DFT results

| Crystal | Space group | System | Theory | Remark | Result |
|---|---|---|---|---|---|
| cubic Mo3Si (trimolybdenum silicide) | Pm-3n | Ag interstitial | optB86b-vdW on r2SCAN geometries | not checked against measurements; it pushes an atom of Si off its site | solution energy of Ag relative to bulk Ag 7.69 eV |
| interstitial H near the interface of orthorhombic HfO2(100) on amorphous SiO2 | - | 1.0 Å into the amorphous SiO2 from interface 2, bonded to 1 O at charge +1, bonded to 1 Hf + 1 Si at charge -1 | HISS | one site in one model; the same calculation in HSE06 missed its lab check | E_t − E_V (+1/-1, o-HfO2) 5.24 eV |
| amorphous In-Ga-O with In:Ga = 1:2 | - | O atom (bonded to 2 In and 1 Ga at 1.83 to 2.14 Å), quenched, defect-free, sample ID 4 | DFT (r2SCAN) | such values missed their lab check; a learned potential made the glass | ¹⁷O NMR quadrupolar coupling parameter C_Q 6.60 MHz; EFG asymmetry parameter η 0.36 |
| amorphous In-Zn oxide (In:Zn = 1:2) | - | Zn atom (bonded to 4 O; 3.36 Å from the defect) at interstitial H (charge -1; as a hydroxyl; nearest metals Zn at 2.7 Å, In at 2.7 Å, Zn at 2.8 Å, Zn at 3.1 Å and Zn at 3.1 Å) | LAK on r2SCAN geometries | such values missed their lab check; a learned potential made the glass; it may ionize in a larger cell; metals trap two of the electrons, and in HSE06 such forms are almost never as stable as charge +1; includes a lasting rearrangement of the glass | QCC C_Q for Zn-67 17.5 MHz |
| MoSSe homobilayer stacked AbA AbA, atomic sequence S-Mo-Se-Se-Mo-S from the bottom | - | under -4% biaxial strain, stacking listed bottom to top, anions in uppercase | DFT-LDA | not checked against measurements | energy measured from that of the AbA BcB registry 52.97 meV per unit cell; interlayer spacing d (between the facing atomic planes) 3.828 Å |
| amorphous mixed oxide of indium, gallium and zinc in the atomic proportions 5:1:6 | - | O atom (bonded to 1 In, 1 Ga and 1 Zn; 2.81 Å from the defect) at an O vacancy holding two H (charge 0; as two H on metals; the missing O was bonded to 4 Zn; nearest metals Zn at 1.9 Å, Zn at 1.9 Å, Zn at 1.9 Å, Zn at 2.2 Å and Ga at 3.5 Å) | HSE06 on r2SCAN geometries | such values missed their lab check; a learned potential made the glass | ¹⁷O NMR quadrupolar coupling parameter C_Q 5.24 MHz |
| 4H-SiC(000-1) surface with every top-layer C capped by one H, after 9.2 H per nm² are exchanged for Br | - | 0.98 nm^2 surface supercell | rev-vdW-DF2//r2SCAN+rVV10 | a rebuilt layer, which a real surface needn't reach; on the hexagonally stacked one of this polytype's two terraces; r2SCAN+rVV10 missed its lab check on level shifts | shift of the vacuum level from the unmodified surface, relative to the potential deep in the slab 2.21 eV |
| amorphous Ga-Zn-O with Ga:Zn = 1:1 | - | O atom (bonded to 1 Ga and 3 Zn; 3.48 Å from the defect) at an O vacancy (charge 0; the missing O was bonded to 2 Ga and 1 Zn; nearest metals Ga at 1.2 Å, Ga at 1.6 Å, Zn at 2.1 Å, Zn at 2.8 Å and Ga at 3.2 Å) | HSE06 on r2SCAN geometries | such values missed their lab check; a learned potential made the glass | ¹⁷O NMR quadrupolar coupling parameter C_Q 3.53 MHz |
| amorphous In-Ga-O with In:Ga = 1:5 | - | O atom (bonded to 1 In and 2 Ga; 3.11 Å from the defect) at interstitial H (charge -1; as a hydroxyl; nearest metals Ga at 2.6 Å, In at 2.7 Å, Ga at 2.8 Å, Ga at 3.1 Å and Ga at 3.2 Å) | LAK on r2SCAN geometries | such values missed their lab check; a learned potential made the glass; metals trap two of the electrons, and in HSE06 such forms are almost never as stable as charge +1; includes a lasting rearrangement of the glass | ¹⁷O NMR quadrupolar coupling parameter C_Q 4.19 MHz |
| orthorhombic ordered Mg0.5Zn0.5O | Pmc21 | W dopant on a Mg site, chemically ordered alloy, elemental reservoirs (Δμ_i = 0 for all species) | r2SCAN with HSE06 band edges | not checked against measurements | formation energy (E_F = E_g/2) 3.31 eV; q minimizing the formation energy E_f(q) at E_F = E_g/2 above the VBM 2 e |
| AlN (aluminium nitride) | - | pair made of a Hf dopant on an Al site and an Y dopant on an Al site, charge -1, spin 1, about Cs symmetry, nucleus: Al with 4 N at 1.82 to 1.90 Å, 5.47 Å from the atom with the most spin, mean of 2 alike | DD-PBE0 on HSE06 geometries | the isotropic part lacks core polarization | isotropic component of the aluminum-27 hyperfine interaction 14.3 MHz; axial part b of the aluminum-27 hyperfine interaction (A∥ = A_iso + 2b) 0.69 MHz |
| clean Si0.5Ge0.5(100)-p(2×2) with buckled dimers | - | C atom (bonded to 2 H and C, and to Ge of the surface) of intact adsorbed C2H4, 0.82 nm⁻² coverage | r2SCAN on r2SCAN+rVV10 geometries | one random arrangement of the alloy | C Bader charge (ground state) -0.31 e; final-state Bader charge of C, including the core-hole charge -1.13 e; core-hole-induced increase in the adsorbate's Bader electron count (overestimates CT) 0.58 |